Relaxed structures from a DFT study of Ga on As's site near the interface of Al2O3 on In0.5Ga0.5As(110)

They can include metastable forms and reference structures, such as a clean host or a free molecule. Learned potentials proposed many of the starting structures, and made any amorphous part.

A periodic cell (Al60As53Ga31H4In24O90, charge +1, net moment 1 μB), relaxed in r2SCAN:
262
Lattice="11.849 0 0 0 12.4576 0 0.4713 -0.3127 30.4117" pbc="T T T"
As 1.623 8.242 0.178
As 7.356 8.266 0.182
As 1.641 0.002 0.304
As 1.621 4.15 0.252
As 7.807 4.151 0.43
Ga 3.081 6.201 0.508
Ga 9.067 1.914 0.643
Ga 8.894 6.456 0.657
Ga 8.93 10.04 0.723
Ga 2.732 10.31 0.797
As 7.722 12.296 0.804
Ga 2.756 2.112 0.899
H 8.529 12.305 2.085
In 0.276 8.233 2.429
In 0.21 4.137 2.469
In 6.115 4.18 2.497
In 6.052 8.22 2.464
In 0.178 12.372 2.487
As 10.479 2.033 2.639
As 4.426 6.173 2.599
As 10.435 6.216 2.567
As 4.402 10.268 2.593
As 10.454 10.261 2.629
As 4.45 2.138 2.661
In 5.833 12.413 2.692
As 1.734 -0.048 4.622
Ga 8.982 2.019 4.631
As 7.661 4.115 4.624
Ga 9.029 6.196 4.618
As 1.743 8.23 4.611
As 7.652 8.266 4.568
Ga 9.015 10.327 4.643
Ga 3.069 2.057 4.738
As 1.698 4.134 4.733
Ga 3.143 6.179 4.694
Ga 3.072 10.317 4.676
As 7.597 12.403 4.664
In 0.138 -0.053 6.691
As 10.329 1.98 6.718
In 6.061 4.117 6.717
As 4.508 6.219 6.73
As 10.347 6.218 6.726
In 0.137 8.262 6.673
In 6.096 8.28 6.665
As 4.467 10.338 6.705
As 10.379 10.337 6.698
In 6.049 -0.043 6.773
As 4.439 2.047 6.798
In 11.843 4.087 6.789
Ga 1.91 4.127 8.744
As 1.733 8.281 8.748
As 7.642 -0.066 8.835
Ga 8.985 2.004 8.798
As 7.653 4.095 8.804
Ga 3.093 6.222 8.764
Ga 8.988 6.19 8.791
As 7.657 8.276 8.77
Ga 3.102 10.31 8.754
Ga 9.035 10.331 8.767
As 1.719 12.352 8.781
Ga 3.051 1.935 8.881
As 4.503 6.205 10.802
As 10.38 6.203 10.848
In 12.013 8.268 10.841
As 4.485 10.326 10.787
As 10.369 10.32 10.835
In 6.064 -0.06 10.923
In 11.997 -0.082 10.872
As 4.469 2.011 10.915
As 10.329 1.954 10.885
In 11.842 4.04 10.864
In 6.054 4.103 10.886
In 6.089 8.26 10.863
As 1.782 4.09 12.824
Ga 3.141 6.185 12.832
As 1.772 -0.091 12.929
As 1.769 8.253 12.902
Ga 3.169 10.315 12.852
Ga 8.947 10.34 12.854
As 7.607 -0.032 13.024
Ga 3.136 1.989 13.005
Ga 8.977 2.02 13.004
As 7.618 4.103 13
Ga 9.016 6.155 12.966
As 7.647 8.227 12.952
In 11.872 -0.125 14.873
In 11.962 8.32 14.938
As 10.284 10.286 14.861
As 4.59 10.377 14.855
As 10.467 2.032 14.982
In 12.049 4.087 14.985
As 4.386 6.15 14.957
As 10.45 6.166 14.989
In 6.018 8.199 15.033
As 4.461 2.005 15.146
In 6.028 4.083 15.131
In 6.228 -0.012 15.309
Ga 2.631 6.457 16.676
Ga 3.045 10.321 16.729
As 1.633 -0.083 16.914
Ga 8.919 10.258 16.916
Ga 2.812 2.042 17.015
As 7.939 3.821 16.986
Ga 9.029 6.014 17.012
As 1.406 8.495 17.137
As 7.579 8.055 17.161
Ga 9.633 1.748 17.34
As 1.51 4.267 17.272
As 7.816 -0.024 17.423
H 4.019 10.454 17.966
H 7.158 3.996 18.272
O 3.592 6.63 18.321
O 10.326 9.99 18.275
O 10.848 2.828 18.453
O 9.976 5.545 18.85
O 3.401 1.449 18.892
O 10.472 0.498 19.007
O 4.986 4.057 19.138
Al 11.35 4.45 19.104
Al 10.973 11.346 19.197
Al 2.104 0.136 19.284
Al 3.799 5.277 19.401
Al 3.856 7.839 19.575
Al 7.034 8.435 19.611
O 5.158 9.018 19.567
Al 9.735 9.098 19.712
O 8.042 9.868 19.672
O 0.782 11.181 19.72
O 8.757 7.656 19.864
Al 11.173 1.827 19.968
Al 4.023 2.676 19.991
O 6.26 11.558 20.061
O 2.769 4.079 20.219
Al 8.993 6.023 20.247
O 3.191 11.268 20.236
O 1.107 1.356 20.27
O 2.285 8.355 20.34
Al 4.849 10.604 20.323
O 5.933 2.287 20.416
Al 6.244 4.003 20.4
O 0.695 5.685 20.392
O 7.344 5.378 20.53
O 4.515 6.494 20.525
Al 1.872 10.1 20.528
O 10.929 3.601 20.741
O 11.279 8.538 20.651
Al 6.305 0.662 20.767
O 10.063 10.745 20.751
Al 8.088 11.187 20.762
Al 0.774 7.383 20.887
O 8.039 0.514 21.105
O 6.691 7.938 21.384
Al 1.656 4.604 21.49
Al 5.932 6.313 21.607
O 10.661 1.177 21.679
O 3.545 2.144 21.676
Al 1.856 1.776 21.801
O 5.442 4.492 21.918
O 9.815 5.927 21.868
Al 11.168 9.947 21.967
O 5.225 0.398 22.079
O 1.177 9.96 22.147
O 4.966 10.172 22.096
Al 9.002 1.395 22.231
Al 10.192 4.194 22.244
O 7.75 10.472 22.39
O 1.131 3.193 22.521
Al 6.445 9.243 22.544
O 8.731 3.13 22.606
O 2.617 5.433 22.712
O 0.556 7.064 22.697
O 1.41 0.492 22.964
Al 4.813 1.961 23.003
Al 10.615 7.144 23.001
Al 11.461 0.411 23.056
O 5.189 6.588 23.175
O 10.409 8.873 23.169
Al 4.744 11.588 23.238
Al 4.318 5.021 23.342
O 11.023 11.233 23.294
O 8.927 0.425 23.713
O 11.119 4.385 23.719
Al 1.952 9.656 23.712
O 2.878 8.172 23.82
O 6.439 1.95 23.894
Al 1.952 6.611 23.911
Al 7.944 11.372 23.948
O 4.264 3.408 24.049
Al 7.58 3.288 24.113
O 3.2 10.879 24.136
O 4.077 0.726 24.167
O 6.124 8.732 24.179
O 6.243 11.671 24.19
Al 0.452 2.991 24.297
O 11.17 1.552 24.364
Al 4.515 7.647 24.402
Al 2.333 0.566 24.494
O 10.111 6.711 24.625
Al 10.703 10.027 24.594
O 6.913 4.746 24.653
O 3.587 6.02 24.911
O 0.682 9.669 24.907
O 2.048 2.239 24.97
O 8.849 10.256 24.955
Al 9.495 1.267 25.232
Al 5.986 0.644 25.285
O 8.81 2.909 25.349
Al 11.217 5.335 25.263
O 0.895 6.39 25.389
Al 3.689 2.786 25.587
O 12.065 3.834 25.857
Al 6.543 8.512 25.898
O 2.041 -0.205 26.043
O 7.71 0.454 25.966
Al 3.317 11.024 25.973
O 7.513 7.013 26.071
O 4.808 8.178 26.125
Al 9.264 7.034 26.162
O 5.012 1.803 26.348
Al 6.841 5.312 26.284
O 4.925 11.475 26.311
O 10.762 10.321 26.369
Al 3.772 5.61 26.644
O 2.984 3.986 26.745
O 10.194 5.653 26.769
O 2.51 9.71 26.824
Al 0.644 9.945 26.765
Al 8.972 10.1 26.787
O 10.084 1.411 26.882
O 7.123 9.821 26.927
O 5.365 5.435 27.081
Al 1.172 6.812 27.139
Al 8.975 3.048 27.153
Al 1.308 3.664 27.233
O 9.441 8.372 27.293
O 2.889 6.961 27.435
O 7.725 4.311 27.48
Al 3.726 8.565 27.518
O 12.141 8.273 27.582
Al 7.909 0.338 27.732
Al 5.746 10.736 27.699
Al 1.75 0.321 27.821
O 0.941 1.983 27.83
O 0.741 5.259 27.953
O 0.489 11.459 27.965
O 9.068 11.465 27.985
Al 4.953 1.216 28.096
O 3.385 0.554 28.245
Al 11.079 1.856 28.246
O 6.272 -0.121 28.309
O 8.028 1.991 28.272
O 10.392 3.503 28.319
Al 10.853 5.203 28.355
O 4.722 9.585 28.488
Al 10.659 8.251 28.624
Al 6.939 3.326 28.849
Al 10.716 11.481 28.788
O 5.417 2.579 29.041
O 10.509 6.601 29.36
O 10.691 0.711 29.511
O 10.578 9.812 29.495
H 4.621 5.867 29.773

A periodic cell (Al60As53Ga31H4In24O90, charge -2), relaxed in r2SCAN:
262
Lattice="11.849 0 0 0 12.4576 0 0.4713 -0.3127 30.4117" pbc="T T T"
As 1.668 4.141 0.038
As 1.603 8.262 0.151
As 7.351 8.286 0.155
As 1.623 0.018 0.282
As 7.806 4.17 0.435
Ga 3.089 6.227 0.436
Ga 9.05 1.924 0.67
Ga 8.882 6.481 0.671
Ga 8.926 10.045 0.73
Ga 2.777 2.128 0.819
Ga 2.712 10.325 0.787
As 7.707 12.297 0.777
H 8.504 12.312 2.066
In 0.243 4.155 2.286
In 0.27 8.237 2.433
In 6.025 8.241 2.441
In 6.09 4.194 2.502
As 4.403 6.19 2.539
As 10.433 6.214 2.539
In 0.159 12.394 2.487
As 4.436 2.14 2.594
As 10.482 2.068 2.618
As 4.36 10.281 2.585
As 10.45 10.267 2.62
In 5.813 12.412 2.684
As 1.643 4.139 4.525
As 7.617 8.277 4.538
As 1.708 -0.032 4.615
Ga 8.973 2.031 4.646
As 7.643 4.128 4.606
Ga 3.108 6.152 4.645
Ga 9.008 6.214 4.626
As 1.72 8.228 4.617
Ga 8.991 10.331 4.641
As 7.592 12.402 4.629
Ga 3.044 2.096 4.687
Ga 3.037 10.325 4.697
In 6.032 -0.032 6.744
In 11.941 -0.007 6.706
As 4.435 2.021 6.728
As 10.331 2.058 6.686
In 0.149 4.116 6.744
In 6.019 4.11 6.702
As 4.449 6.2 6.704
As 10.33 6.166 6.686
In 11.93 8.238 6.688
In 6.045 8.251 6.654
As 4.445 10.334 6.715
As 10.357 10.348 6.692
Ga 1.708 4.117 8.748
Ga 2.99 6.128 8.748
As 1.703 8.266 8.748
As 1.713 -0.038 8.767
As 7.621 -0.039 8.827
Ga 8.995 2.034 8.795
Ga 2.989 2.112 8.809
As 7.617 4.104 8.795
Ga 8.989 6.186 8.791
As 7.627 8.265 8.758
Ga 3.016 10.338 8.755
Ga 8.985 10.346 8.764
In 11.937 -0.013 10.828
In 12.001 4.102 10.755
As 4.445 6.197 10.792
In 11.935 8.241 10.819
As 4.455 10.329 10.779
As 10.343 10.342 10.833
In 6.024 -0.033 10.923
As 4.427 2.006 10.895
As 10.325 2.061 10.898
In 5.999 4.098 10.878
As 10.332 6.157 10.896
In 6.038 8.243 10.853
Ga 3.092 6.157 12.835
Ga 3.126 10.325 12.838
Ga 8.908 10.359 12.848
As 1.739 -0.072 12.901
Ga 8.942 2.026 12.938
As 1.724 4.093 12.937
Ga 8.957 6.187 12.938
As 1.734 8.251 12.88
As 7.567 -0.028 13.04
Ga 3.098 2.028 12.985
As 7.574 4.116 13.003
As 7.592 8.255 12.971
In 11.846 -0.098 14.84
As 10.447 2.066 14.934
In 11.941 8.317 14.92
As 10.271 10.294 14.858
As 4.523 10.397 14.89
In 12.056 4.111 15.034
As 4.344 6.171 14.974
As 10.419 6.168 14.98
In 5.966 8.228 15.037
In 5.956 4.088 15.095
As 4.426 1.988 15.158
In 6.21 -0.017 15.324
Ga 2.599 6.459 16.692
Ga 2.975 10.301 16.753
As 1.564 -0.092 16.949
Ga 8.937 10.279 16.921
Ga 2.789 2.014 17.017
As 7.884 3.874 16.967
Ga 9.012 6.051 16.98
Ga 9.513 1.849 17.201
As 7.565 8.078 17.167
As 1.341 8.466 17.161
As 1.492 4.248 17.356
As 7.822 -0.001 17.453
H 3.928 10.403 18.02
H 7.199 3.96 18.318
O 3.593 6.633 18.327
O 10.344 9.96 18.293
O 10.756 2.759 18.437
O 3.412 1.425 18.916
O 9.974 5.513 18.855
Al 11.307 4.365 19.034
O 10.449 0.425 19.118
O 4.983 4.046 19.14
Al 11.009 11.309 19.206
Al 2.113 0.128 19.296
Al 3.78 5.262 19.389
Al 3.879 7.83 19.579
Al 7.057 8.419 19.611
O 5.178 9.009 19.586
Al 9.756 9.078 19.73
O 8.061 9.849 19.69
O 0.811 11.151 19.752
O 8.781 7.637 19.893
Al 11.157 1.78 19.957
Al 4.032 2.661 20.001
O 6.282 11.544 20.073
O 1.109 1.343 20.281
O 2.795 4.056 20.255
Al 9.02 5.999 20.257
Al 4.869 10.596 20.333
O 3.219 11.277 20.28
O 5.947 2.281 20.421
Al 6.251 3.999 20.387
O 2.329 8.36 20.371
O 7.36 5.368 20.545
O 0.762 5.71 20.459
O 4.529 6.472 20.522
Al 1.914 10.097 20.559
O 10.959 3.584 20.719
O 11.307 8.517 20.682
Al 6.331 0.655 20.759
O 10.08 10.703 20.777
Al 8.128 11.181 20.76
Al 0.821 7.389 20.922
O 8.058 0.504 21.125
O 6.705 7.925 21.392
Al 1.679 4.599 21.51
Al 5.945 6.299 21.606
O 10.686 1.194 21.721
O 3.558 2.12 21.692
Al 1.862 1.769 21.806
O 5.459 4.477 21.924
O 9.853 5.904 21.88
Al 11.194 9.927 21.979
O 5.262 0.394 22.085
O 4.989 10.165 22.111
Al 9.024 1.39 22.243
Al 10.249 4.171 22.243
O 1.205 9.945 22.171
O 7.772 10.463 22.393
O 1.147 3.184 22.541
Al 6.469 9.234 22.546
O 8.765 3.126 22.612
O 2.639 5.417 22.744
O 0.591 7.082 22.741
O 1.43 0.48 22.976
Al 4.837 1.954 23.005
Al 10.648 7.132 23.009
Al 11.483 0.405 23.079
O 5.21 6.576 23.179
O 10.428 8.86 23.185
Al 4.772 11.587 23.243
Al 4.339 5.008 23.349
O 11.047 11.222 23.303
O 8.952 0.417 23.724
O 11.146 4.358 23.746
Al 1.981 9.645 23.731
O 2.912 8.166 23.84
O 6.469 1.949 23.895
Al 1.979 6.605 23.933
Al 7.97 11.362 23.944
Al 7.614 3.286 24.111
O 4.293 3.399 24.063
O 3.222 10.878 24.149
O 4.109 0.712 24.169
O 6.151 8.72 24.184
O 6.274 11.667 24.193
Al 0.488 2.974 24.336
O 11.201 1.534 24.399
Al 4.545 7.632 24.415
Al 2.363 0.543 24.503
O 6.947 4.745 24.649
O 10.146 6.694 24.633
Al 10.725 10.016 24.599
O 3.617 6.014 24.926
O 0.707 9.659 24.918
O 2.085 2.218 24.969
O 8.867 10.247 24.955
Al 9.515 1.258 25.244
Al 6.017 0.644 25.283
Al 11.255 5.315 25.286
O 8.837 2.903 25.353
O 0.922 6.387 25.406
Al 3.705 2.78 25.599
O 12.124 3.828 25.895
Al 6.57 8.505 25.903
O 7.735 0.455 25.97
Al 3.343 11.022 25.993
O 2.063 -0.217 26.057
O 7.54 7.006 26.069
O 4.838 8.17 26.136
Al 9.291 7.022 26.162
O 5.041 1.799 26.342
Al 6.87 5.304 26.281
O 4.957 11.462 26.308
O 10.782 10.319 26.362
Al 3.793 5.598 26.658
O 3.005 3.978 26.758
O 10.2 5.628 26.77
O 2.537 9.698 26.83
Al 0.663 9.944 26.772
Al 8.998 10.093 26.786
O 10.093 1.405 26.894
O 7.151 9.815 26.927
O 5.391 5.426 27.071
Al 9.002 3.047 27.159
Al 1.193 6.822 27.152
Al 1.343 3.666 27.331
O 9.466 8.366 27.281
O 2.913 6.957 27.436
O 7.752 4.31 27.477
Al 3.752 8.558 27.533
O 12.153 8.278 27.576
Al 7.945 0.34 27.738
Al 5.778 10.734 27.7
O 0.956 1.946 27.825
Al 1.774 0.295 27.87
O 0.74 5.29 27.961
O 0.507 11.432 27.962
O 9.092 11.459 27.977
Al 4.988 1.214 28.09
O 3.428 0.537 28.223
O 6.304 -0.122 28.303
Al 11.1 1.839 28.256
O 8.046 1.995 28.272
O 10.424 3.495 28.319
Al 10.857 5.205 28.367
O 4.755 9.584 28.484
Al 10.675 8.251 28.63
Al 10.736 11.472 28.802
Al 6.966 3.333 28.861
O 5.44 2.585 29.02
O 10.511 6.608 29.349
O 10.71 0.69 29.504
O 10.591 9.807 29.49
H 4.627 5.948 29.694

A periodic cell (Al60As53Ga31H4In24O90, charge -1, net moment 1 μB), relaxed in r2SCAN:
262
Lattice="11.849 0 0 0 12.4576 0 0.4713 -0.3127 30.4117" pbc="T T T"
As 1.628 4.148 0.158
As 1.61 8.258 0.164
As 7.355 8.274 0.168
As 1.627 0.019 0.294
As 7.803 4.162 0.436
Ga 3.076 6.213 0.478
Ga 9.056 1.922 0.667
Ga 8.889 6.468 0.671
Ga 8.926 10.042 0.73
Ga 2.715 10.325 0.795
As 7.71 12.299 0.791
Ga 2.758 2.129 0.874
H 8.513 12.308 2.076
In 0.234 4.15 2.408
In 0.272 8.237 2.434
In 6.094 4.191 2.506
In 6.029 8.236 2.452
In 0.165 12.389 2.493
As 4.434 2.144 2.638
As 10.479 2.056 2.634
As 4.406 6.185 2.572
As 10.432 6.217 2.557
As 4.375 10.282 2.589
As 10.451 10.266 2.625
In 5.819 12.419 2.696
As 7.623 8.282 4.55
As 1.718 -0.034 4.622
Ga 8.975 2.033 4.644
As 7.648 4.129 4.615
Ga 9.006 6.219 4.62
As 1.728 8.232 4.617
Ga 9.001 10.336 4.643
As 7.598 12.406 4.644
Ga 3.05 2.087 4.732
As 1.653 4.14 4.664
Ga 3.116 6.163 4.677
Ga 3.049 10.325 4.692
In 0.117 -0.018 6.709
As 10.326 2.026 6.701
In 6.034 4.111 6.709
As 4.474 6.207 6.72
As 10.317 6.211 6.698
In 0.104 8.256 6.686
In 6.059 8.267 6.661
As 4.451 10.336 6.712
As 10.37 10.352 6.696
In 6.039 -0.038 6.754
As 4.447 2.024 6.767
In 11.893 4.129 6.831
As 1.72 8.277 8.748
As 7.628 -0.054 8.83
As 1.73 -0.048 8.774
Ga 8.981 2.018 8.789
Ga 1.805 4.117 8.758
As 7.633 4.105 8.798
Ga 3.036 6.171 8.758
Ga 8.976 6.204 8.788
As 7.634 8.281 8.764
Ga 3.047 10.339 8.754
Ga 9.008 10.346 8.765
Ga 3.035 2.067 8.86
In 11.97 -0.04 10.839
In 11.904 4.088 10.751
As 4.474 6.204 10.794
In 11.972 8.261 10.826
As 4.467 10.33 10.782
As 10.358 10.338 10.835
In 6.051 -0.051 10.931
As 4.468 1.996 10.913
As 10.324 2.011 10.88
In 6.023 4.101 10.878
As 10.343 6.194 10.872
In 6.058 8.257 10.859
Ga 3.112 6.173 12.825
Ga 3.146 10.328 12.841
As 1.753 -0.074 12.912
As 1.745 4.096 12.855
Ga 8.984 6.182 12.95
As 1.752 8.258 12.889
Ga 8.933 10.357 12.854
As 7.598 -0.026 13.035
Ga 3.116 2.017 12.982
Ga 8.962 2.033 12.954
As 7.597 4.118 12.997
As 7.618 8.249 12.963
In 11.857 -0.105 14.852
As 10.461 2.06 14.939
In 11.961 8.324 14.933
As 10.283 10.291 14.863
As 4.557 10.395 14.871
In 12.062 4.106 14.984
As 4.359 6.164 14.961
As 10.44 6.173 14.981
In 5.987 8.218 15.029
As 4.439 1.996 15.148
In 5.981 4.089 15.095
In 6.225 -0.01 15.315
Ga 2.614 6.458 16.684
Ga 3.017 10.32 16.742
As 1.593 -0.088 16.932
Ga 8.933 10.276 16.919
Ga 2.8 2.024 17.012
As 7.902 3.865 16.961
Ga 9.024 6.043 16.986
Ga 9.545 1.836 17.228
As 7.571 8.072 17.16
As 1.383 8.485 17.155
As 1.493 4.255 17.306
As 7.826 0 17.444
H 3.983 10.449 17.994
H 7.185 3.975 18.292
O 3.595 6.623 18.323
O 10.338 9.965 18.286
O 10.787 2.778 18.433
O 9.976 5.523 18.846
O 3.409 1.43 18.904
Al 11.322 4.391 19.048
O 10.455 0.442 19.084
O 4.989 4.045 19.139
Al 10.996 11.317 19.203
Al 2.109 0.127 19.288
Al 3.793 5.262 19.394
Al 3.869 7.827 19.575
Al 7.048 8.422 19.607
O 5.169 9.007 19.576
Al 9.747 9.081 19.723
O 8.054 9.852 19.682
O 0.802 11.155 19.738
O 8.771 7.639 19.878
Al 11.159 1.79 19.953
Al 4.03 2.661 19.994
O 6.274 11.545 20.067
O 2.786 4.06 20.235
Al 9.011 6.004 20.248
O 1.108 1.344 20.273
Al 4.861 10.595 20.324
O 3.208 11.269 20.262
O 5.943 2.278 20.422
Al 6.25 3.995 20.394
O 0.737 5.695 20.43
O 2.313 8.352 20.36
O 7.356 5.367 20.537
O 4.525 6.476 20.522
Al 1.899 10.092 20.547
O 10.946 3.586 20.717
O 11.295 8.517 20.671
Al 6.322 0.652 20.761
O 10.074 10.711 20.768
Al 8.115 11.179 20.759
Al 0.803 7.38 20.907
O 8.051 0.503 21.119
O 6.701 7.926 21.387
Al 1.672 4.598 21.496
Al 5.942 6.301 21.605
O 10.678 1.188 21.706
O 3.552 2.126 21.684
Al 1.859 1.767 21.799
O 5.454 4.48 21.921
O 9.838 5.909 21.87
Al 11.185 9.928 21.974
O 5.248 0.391 22.082
O 4.98 10.164 22.102
Al 9.016 1.388 22.238
Al 10.227 4.175 22.235
O 1.194 9.946 22.161
O 7.764 10.462 22.391
O 1.141 3.184 22.527
Al 6.459 9.234 22.542
O 8.751 3.125 22.607
O 2.631 5.418 22.728
O 0.578 7.069 22.723
O 1.422 0.481 22.969
Al 4.828 1.952 23.002
Al 10.635 7.131 23.003
Al 11.474 0.403 23.068
O 5.203 6.577 23.176
O 10.421 8.86 23.18
Al 4.761 11.583 23.24
Al 4.331 5.009 23.345
O 11.039 11.222 23.298
O 8.943 0.416 23.72
O 11.135 4.365 23.728
Al 1.971 9.646 23.724
O 2.898 8.163 23.831
O 6.458 1.946 23.893
Al 1.968 6.602 23.922
Al 7.961 11.361 23.944
Al 7.603 3.283 24.11
O 4.283 3.398 24.055
O 3.215 10.874 24.144
O 4.095 0.714 24.167
O 6.141 8.721 24.18
O 6.263 11.666 24.191
Al 0.473 2.977 24.312
O 11.19 1.536 24.384
Al 4.533 7.634 24.409
Al 2.35 0.551 24.498
O 6.934 4.741 24.649
O 10.13 6.695 24.626
Al 10.718 10.017 24.596
O 3.605 6.011 24.918
O 0.698 9.659 24.913
O 2.07 2.225 24.967
O 8.861 10.248 24.955
Al 9.509 1.258 25.239
Al 6.007 0.641 25.283
Al 11.237 5.319 25.271
O 8.828 2.902 25.35
O 0.911 6.382 25.396
Al 3.7 2.777 25.592
O 12.096 3.826 25.871
Al 6.559 8.504 25.9
O 7.727 0.453 25.969
Al 3.333 11.022 25.985
O 2.054 -0.214 26.05
O 7.53 7.005 26.068
O 4.826 8.168 26.129
Al 9.281 7.023 26.162
O 5.031 1.797 26.342
Al 6.859 5.303 26.281
O 4.946 11.463 26.307
O 10.775 10.315 26.364
Al 3.785 5.599 26.651
O 2.996 3.976 26.751
O 10.202 5.636 26.769
O 2.527 9.701 26.827
Al 0.656 9.94 26.77
Al 8.989 10.092 26.786
O 10.092 1.406 26.889
O 7.141 9.814 26.925
O 5.381 5.425 27.073
Al 1.184 6.812 27.145
Al 8.993 3.043 27.156
Al 1.325 3.659 27.275
O 9.458 8.365 27.285
O 2.903 6.955 27.433
O 7.743 4.307 27.477
Al 3.742 8.557 27.525
O 12.149 8.271 27.577
Al 7.933 0.336 27.737
Al 5.767 10.731 27.698
O 0.951 1.961 27.828
Al 1.765 0.302 27.852
O 0.745 5.268 27.954
O 0.501 11.439 27.963
O 9.084 11.458 27.98
Al 4.975 1.212 28.092
O 3.413 0.538 28.227
O 6.292 -0.125 28.304
Al 11.092 1.843 28.255
O 8.041 1.991 28.272
O 10.411 3.496 28.317
Al 10.86 5.2 28.363
O 4.744 9.58 28.482
Al 10.67 8.247 28.629
Al 10.729 11.473 28.799
Al 6.957 3.328 28.857
O 5.433 2.581 29.024
O 10.514 6.601 29.353
O 10.704 0.695 29.508
O 10.586 9.805 29.492
H 4.61 5.904 29.732
